DFT results

hydroxylated (-111) face of monoclinic-phase HfO2 bearing 2.3 terminal and 2.3 bridging OH groups per square nanometer, C atom (bonded to H and 2 O) of intact adsorbed HCOOH, adsorbed at an areal density of 0.76/nm² by HSE06 ΔSCF on r2SCAN+rVV10 geometries (remark: not checked against measurements; at best metastable, as a reacted form is lower; less sure, as electrons probably drifted into a level that the hole pulls down) => shift in carbon 1s binding energy from that of carbon bonded to H and 2 O in HCOOH vapour -1.08 eV
amorphous Si3N4 with 4.3 NH2 and 4.3 NH per nm², C atom (bonded to 3 H and N; one of 8 alike) of intact adsorbed Mo(NMe2)4, coverage 0.86 per nm² by r2SCAN ΔSCF on r2SCAN+rVV10 geometries (remark: not checked against measurements; one small patch, and a learned potential made the glass; the surface is metastable, as it has a lower form; partly dissociated, with a bond stretched by over 18%; a bond of the surface opens) => core-level C 1s binding-energy shift (relative to C bonded to 3 H and N in gaseous Mo(NMe2)4) -0.61 eV, initial-state part of the C 1s shift (relative to C bonded to 3 H and N in gaseous Mo(NMe2)4) 0.38 eV, final-state (screening) part of the C 1s shift (relative to C bonded to 3 H and N in gaseous Mo(NMe2)4) -0.99 eV
amorphous SiO2 with 4.1 F per nm², C atom (bonded to H and 2 C; one of 3 alike) of intact adsorbed pyridine, coverage 0.69 per nm² by PBEsol ΔSCF on r2SCAN+rVV10 geometries (remark: not checked against measurements; one small patch, and a learned potential made the glass; the surface is metastable, as it has a lower form) => core-level C 1s binding-energy shift (relative to C bonded to H and 2 C in gaseous pyridine, 1.39 and 1.39 Å from its heavy neighbours) 0.87 eV
Mo(110)-(2×1) with 0.5 ML of O in threefold hollow sites, C atom (in C5H7O2; bonded to H and 2 C) of reacted acetylacetone (enol) (split into C5H7O2 (on Mo) and H (on Mo)), adsorbed at an areal density of 0.89/nm² by r2SCAN ΔSCF on r2SCAN+rVV10 geometries (remark: not checked against measurements; other products may be lower) => core-level C 1s binding-energy shift (relative to C bonded to H and 2 C in gaseous Hacac, after adding the adsorbate-free surface's work function) -0.79 eV, initial-state part of the C 1s shift (relative to C bonded to H and 2 C in gaseous Hacac, after adding the adsorbate-free surface's work function) 1.87 eV, final-state (screening) part of the C 1s shift (relative to C bonded to H and 2 C in gaseous Hacac, after adding the adsorbate-free surface's work function) -2.66 eV
α-Al2O3 (space group R-3c), C on Al's site next to a vacancy of O, charge +1, atom: C with 2 O at 1.34 to 1.35 Å, part of the defect by PBEsol ΔSCF on r2SCAN geometries (remark: such values missed their lab check; less sure, as charge may have moved towards the hole) => C 1s core-level shift with respect to C_Al in the +1 charge state -3.06 eV
pristine Ru(0001), C atom (in C6H18HfN3; bonded to 3 H and N; C-N 1.44 Å) of the adsorbed product of the step Hf(NMe2)4 → Hf(NMe2)3* + NMe2*, adsorbed at an areal density of 0.99/nm² by RPBE ΔSCF on r2SCAN+rVV10 geometries (remark: not checked against measurements; the product may have lower forms; the hole is probably overscreened in this small cell; a charge-transfer final state, so the main line may lie higher) => C 1s core-level shift relative to C bonded to 3 H and N in gas-phase Hf(NMe2)4 (adsorbate-free surface's work function added) -0.35 eV
pristine Ir(111), C atom (in C2H6N; bonded to 3 H and N; one of 2 alike) of the adsorbed product of the step Hf(NMe2)4 → Hf(NMe2)3* + NMe2*, adsorbed at an areal density of 0.98/nm² by RPBE ΔSCF on r2SCAN+rVV10 geometries (remark: not checked against measurements; the product may have lower forms) => C 1s core-level shift relative to C bonded to 3 H and N in gas-phase Hf(NMe2)4 (adsorbate-free surface's work function added) -0.48 eV
bare GaAs(110), C atom (bonded to 2 H, C and S) of intact adsorbed EtSH, coverage 0.74 per nm² by r2SCAN ΔSCF on r2SCAN+rVV10 geometries (remark: not checked against measurements; less sure, as electrons probably drifted into a level that the hole pulls down) => core-level C 1s binding-energy shift (relative to C bonded to 2 H, C and S in gaseous EtSH) -0.77 eV, final-state (screening) part of the C 1s shift (relative to C bonded to 2 H, C and S in gaseous EtSH) -1.90 eV
bare W(110), C atom (in C4F3; bonded to F and 2 C, and to W of the surface) of reacted hexafluorobutadiene (split into 3 × F (on W) and C4F3 (on W)), coverage 0.88 per nm² by PBEsol ΔSCF on r2SCAN+rVV10 geometries (remark: not checked against measurements; other products may be lower) => core-level C 1s binding-energy shift (relative to C bonded to 2 C and F in gaseous C4F6, after adding the adsorbate-free surface's work function) -2.88 eV
AlN(10-10), with one NH2 on each top Al and one H on each top N, C atom (in C9H24HfN3; bonded to 2 H, N and C; one of 3 alike) of the adsorbed product of the step N-H* + Hf(NEtMe)4 → N-Hf(NEtMe)3* + HNEtMe, coverage 1.08 per nm² by PBEsol ΔSCF on r2SCAN+rVV10 geometries (remark: not checked against measurements; the product may have lower forms) => C 1s CLS relative to C bonded to 2 H, one N and one C in an isolated Hf(NEtMe)4 molecule -1.63 eV
pristine Rh(111), C atom (in CH3; bonded to 3 H, and to 2 Rh of the surface; one of 2 alike) of reacted SiMe3(NHSiMe3) (split into C4H13NSi2 (on Rh) and 2 × CH3 (on Rh)), adsorbed at an areal density of 1.01/nm² by RPBE ΔSCF on r2SCAN+rVV10 geometries (remark: not checked against measurements; other products may be lower) => core-level C 1s binding-energy shift (relative to C bonded to 3 H and Si in gaseous SiMe3(NHSiMe3), after adding the adsorbate-free surface's work function) -0.48 eV
dimerized Si(100) (2×1) with a monolayer of F, one on each dimer atom, C atom (bonded to H and 2 C; one of 3 alike) of intact adsorbed pyridine, adsorbed at an areal density of 0.85/nm² by PBEsol ΔSCF on r2SCAN+rVV10 geometries (remark: not checked against measurements; at best metastable, as a reacted form is lower; less sure, as electrons probably drifted into a level that the hole pulls down) => core-level C 1s binding-energy shift (relative to C bonded to H and 2 C in gaseous pyridine, 1.39 and 1.39 Å from its heavy neighbours) 0.86 eV
SiO2/4H-SiC (polar faces, model 2), C atom (bonded to 3 Si at 1.79 to 1.80 Å; 0.0 Å from the defect's centre; 0.8 Å into the 4H-SiC from the interface at the C face (000-1) of 4H-SiC) at a C dangling bond (backed by three Si) (charge -1; 0.8 Å into the 4H-SiC from the interface at the C face (000-1) of 4H-SiC) in a stack by PBEsol ΔSCF on HSE06 geometries (remark: atoms' shifts narrowly missed their lab check; one small model of the interface) => C 1s core-level shift relative to the mean binding energy inside defect-free 4H-SiC -1.81 eV, C 1s initial-state shift with respect to the average binding energy in the interior of the 4H-SiC without the defect -1.73 eV, core-hole relaxation contribution to the C 1s chemical shift vs. the defect-free 4H-SiC interior average -0.08 eV
bare, unpassivated (110) NiAl, C atom (in CH3; bonded to 3 H, and to Al and 2 Ni of the surface) of reacted ZnMe2 (split into CH3Zn (on Al and Ni) and CH3 (on Al and Ni)), adsorbed at an areal density of 1.08/nm² by RPBE ΔSCF on r2SCAN+rVV10 geometries (remark: not checked against measurements; other products may be lower) => core-level C 1s binding-energy shift (relative to C bonded to 3 H and Zn in gaseous ZnMe2, after adding the adsorbate-free surface's work function) -0.84 eV
4H-SiC, sulfur at the silicon position, 4H polytype, charge 0, on the Si site with 4 C at 1.88 to 1.89 Å, atom: C with 3 Si at 1.77 to 1.78 Å, 2.5 Å from the defect by r2SCAN ΔSCF (remark: such values missed their lab check) => C 1s core-level shift relative to the same site in the perfect crystal -2.07 eV, C 1s XPS chemical shift vs. the mean of all carbon sites in the defect-free crystal -2.09 eV, initial-state C 1s binding-energy shift with respect to the corresponding site in the pristine crystal -1.69 eV, ΔE_B(C 1s) due to final-state effects (vs. the same site in the pristine host) -0.38 eV
ZrO2(-111) (monoclinic, hydroxylated, bridging OH at 4.5 nm⁻²), C atom (in C9H17N2O3Zr; bonded to H, 2 C and Zr; C-C 1.39 to 1.41 Å, C-Zr 2.55 Å) of the adsorbed product of the step O-Zr(C5H5)(NMe2)2* + O3 → O-Zr(NMe2)2(C5H5O3)* (earlier: ZrCp(NMe2)3 binds at O-H and loses NMe2 as HNMe2), adsorbed at an areal density of 0.75/nm² by HSE06 ΔSCF on r2SCAN+rVV10 geometries (remark: not checked against measurements; the product may have lower forms) => core-level C 1s binding-energy shift (relative to C bonded to H, 2 C and Zr in gaseous ZrCp(NMe2)3) -0.01 eV